PBE predicts that a neutral C-on-N antisite in trigonal Ti3CN2 in P-3m1, trigonal (relative to the pure elements, supercell of 24 atoms) has an E_f of 1.55 eV. PET-MAD-S 1.6 (machine-learned potential) gives a neutral P monovacancy in hexagonal MoNiP2 in P63/mmc, hexagonal (relative to the pure elements, supercell of 32 atoms) an E_f of 1.97 eV. PBEsol predicts that a neutral N vacancy (site 5 of 8) in GeSi2N4 in Pm (28-atom cell, from the pure elements) (remark: doubtful) has an E_f of 5.56 eV. MACE-MPA-0 (machine-learned potential) predicts that a neutral Ge-on-Si antisite (site 1 of 4) in monoclinic GeSi4 in C2/m, monoclinic (30-atom supercell, Si-rich conditions) has an E_f of 0.03 eV. LDA predicts that a neutral interstitial H atom in monoclinic Ga3Zr in C2/m, monoclinic (32-atom supercell, Zr-rich conditions) (remark: doubtful: it includes the strain energy of another functional's geometry) has an E_f of 0.07 eV. r2SCAN+D3(BJ) gives a neutral Ta monovacancy in trigonal WTaS2Se2 in P3m1, trigonal (relative to the pure elements, supercell of 24 atoms) an E_f of 4.56 eV. MACE-MPA-0 (machine-learned potential) predicts that a neutral Zn monovacancy in orthorhombic ZnCuAgPt in Pmm2, orthorhombic (relative to the pure elements, supercell of 32 atoms) has an E_f of 1.10 eV. r2SCAN+D3(BJ)-ATM gives a neutral S-on-Sn antisite in trigonal Pt2SnS6 in P-3m1, trigonal (relative to the pure elements, supercell of 36 atoms) (remark: doubtful: it relaxed to a cell whose proportions differ from the given one's by over 8%) an E_f of 3.18 eV.